Simulation summary

compound, case, theory, remark, "effective migration barrier over 10 Å, measured from the lowest site [eV]"
Ni interstitial in a-Si2N2O, "charge state 0, averaged over cells", PBEsol on r2SCAN geometries, not checked against measurements; a learned potential made the glass, 2.30